First-principles data

| compound | space group | system | method | remark | result |
|---|---|---|---|---|---|
| monoclinic BaAg2SiSe2Te2 | C2, no. 5 | neutral silicon antisite on the tellurium site, relative to the pure elements, supercell of 32 atoms | HSE06 | doubtful: it includes the strain energy of another functional's geometry | energy of formation 2.77 eV |
| rhombohedral ordered Ga0.375Al0.625P0.875As0.125 | R3m, no. 160 | neutral interstitial gallium, 48-atom host supercell | HSE06 | - | calculated largest energy gap near the Fermi level 1.526 eV; calculated electronic gap between occupied and empty levels 0.000 eV; maximum spin magnetic moment on a single atom 0.056 μ_B |
| rhombohedral LiLa2FeO6 | R-3, no. 148 | silicon substitutional on lithium, 1 out of 4 | HISS | not the ground state | calculated largest energy gap near the Fermi level 3.103 eV; calculated electronic gap between occupied and empty levels 3.103 eV; net magnetic moment of the simulation cell (spin only) 15 μ_B; maximum spin magnetic moment on a single atom 3.430 μ_B |
| monoclinic Ti2TaW2Mo4 | C2/m, no. 12 | - | r2SCAN | - | DOS within ~0.2 eV of E_F 0.726 states/eV per atom |
| monoclinic ordered Sc2Ni3Sn0.5Ge1.5 | Pm, no. 6 | - | MACE-MPA-0 (machine-learned potential) | - | VRH shear modulus G 47.60 GPa; VRH-averaged elastic modulus E 126.5 GPa; highest zone-center phonon frequency of the computed cell 286.8 1/cm; mixing energy relative to Sc2Ni3Sn2 and Sc2Ni3Ge2 in the R3m structure 15.56 meV/atom; ν_VRH 0.329; polycrystalline longitudinal sound velocity 5.310 km/s |
| monoclinic CuMnBr6 | C2/m, no. 12 | neutral bromine vacancy (site 2 of 2), relative to the pure elements, supercell of 24 atoms | rVV10 | - | energy of formation 0.88 eV |
| tetragonal BaCaPt | P4/nmm, no. 129 | - | PBEsol | doubtful | DOS within ~0.2 eV of E_F 0.477 states/eV per atom |
| tetragonal InTe | I4/mcm, no. 140 | (101) slab, 5.4 Å thick film | PBEsol | - | average distance from each atom to its closest neighbor 2.883 angstrom; z_max − z_min of the slab's atomic positions 3.513 angstrom; minimum interatomic distance 2.795 angstrom |
| cubic Li2O | Fm-3m, no. 225 | ruthenium substitutional on lithium, 1 out of 32 | PBEsol | - | net magnetic moment of the simulation cell (spin only) 3 μ_B |
| ZnMoO4 | P2/c | Ge substituting for O (2-fold site), 6.25% Ge | r²SCAN+D3(BJ) | doubtful: differences from other cells or methods may come from unequal k-meshes, smearings or other settings | maximum spin magnetic moment on a single atom 1.096 μ_B |
| TaW4S9Te | R3m | neutral S vacancy (site 6 of 9), 45-atom cell, from the pure elements | PET-OMat-S (machine-learned potential) | doubtful: it includes the strain energy of another functional's geometry | energy of formation 3.02 eV |
| tetragonal CsCdAs | P4/nmm, no. 129 | (100) slab, 13.8 Å thick film | HSE06 | - | calculated E_g^dir 0.905 eV |
| tetragonal YCrPt6 | P4/mmm, no. 123 | neutral platinum vacancy (next to 4 Cr and 8 Pt), 32-atom host supercell | HSE06 | doubtful: the cells may be in different spin or electronic states, so their differences needn't come from the stated change | DOS within ~0.4 eV of E_F 0.557 states/eV per atom; DOS spin polarization near E_F 14.47 %; net magnetic moment of the simulation cell (spin only) 12.18 μ_B |
| cubic Lu3Au3Sb4 | I-43d, no. 220 | scandium substitutional on lutetium, 1 out of 12 | r2SCAN | - | lattice constant a 9.780 angstrom; average of the 12 shortest interatomic distances from the doping site 3.236 angstrom; change in cell volume per atom -0.370 % |
| Ca3Mg4 | P63/m | (0001) surface, 13.6 Å film | HSE06 | - | DOS within ~0.2 eV of E_F 0.658 states/eV per atom |
| Mn2ZnO6 | P-31m | (10-11) surface, 11.9 Å film | vdW-DF-cx | - | work function φ 6.38 eV |